Computed values

We ran HSE06 hybrid DFT on Pt incorporated on the Tl sublattice in BaTlAs [P3m1] (1 in 9) and found that its theoretical largest gap near E_F is 0.943 eV and its theoretical electronic gap between occupied and empty levels is 0.000 eV.
We ran r2SCAN+SOC on the (010) surface of Mg2GaGe [P21/m] (4.0 Å film) (remark: doubtful: it includes the strain energy of another functional's geometry) and found that its γ_surf is 0.70 J/m2.
When ordered SiSe0.75S0.25 [P1] is calculated with r2SCAN+rVV10, the volume is 23.9 Å³ per atom.
We ran vdW-DF-C09 on selenium monosulfide (SeS) [P2_12_12_1] and found that its theoretical largest gap near E_F is 1.203 eV and its theoretical electronic gap between occupied and empty levels is 1.203 eV.
We ran r2SCAN+SOC on Cd substituting for Al (site 1 of 3) in GaAl3Sb4 [Cc] (1 in 12) (remark: doubtful: it includes the strain energy of another functional's geometry) and found that its substitutional energy is 0.79 eV.
When LiRaFeF6 [P312] is calculated with DFT (PBEsol), the ΔE_f is -2.90 eV per atom.
When Re incorporated on the Ge sublattice in stannite Cu2HgGeS4 [I-42m] (1 in 4) is calculated with PBE0, the theoretical largest gap near E_F is 1.060 eV, the theoretical electronic gap between occupied and empty levels is 1.060 eV, the net μ_spin per cell is 1 Bohr magnetons and the maximum local spin moment is 0.551 Bohr magnetons. Experiment gives undoped Cu2HgGeS4 (high-temperature orthorhombic, Pmn21) a band gap of 1.6 eV.
We ran MACE-MPA-0 (machine-learned potential) on a (101)-oriented surface of SrCoZnP [P4/nmm] (7.0 Å film) and found that its γ_surf is 0.76 J/m2.